Within r²SCAN+rVV10, orthorhombic SiSe2 (Ibam) is found to have a theoretical band gap of 2.00 eV. Experimentally, SiSe2 (phase not stated) has a band gap of 2.4 eV.
Within PET-OMAD-S (machine-learned potential), Ge2SSe (#166) (under 2 GPa) is found to have a volume of 19.7 Å³ per atom.